Simulation summary

Compound  Symmetry  System  Method  Result  measured
O2 Ru1  I4<sub>1</sub>/amd  (110) surface plane, 5.4-Å-thick slab  PW91  computed energy gap 0.00 eV  bulk O2 Ru1 (phase not stated): band gap = 0 eV (metallic, no gap)
TiPd4Te6Se4  P3m1  I substituting for Te (site 1 of 6), 5.56% I  PBE+D3(BJ)  N(E) within ~0.4 eV of E<sub>F</sub> 0.514 states/eV per atom  -
AuSb2  Pa-3  (001) surface, 6.7 Å film  GGA-PBE  N(E) within ~0.2 eV of E<sub>F</sub> 0.630 states/eV per atom  -
hexagonal GeO<sub>2</sub>  -  neutral native oxygen interstitial (O<sub>i</sub>), cell size N<sub>atoms</sub> = 27  GGA-PBEsol  largest displacement magnitude among host-lattice atoms 0.935 Å  -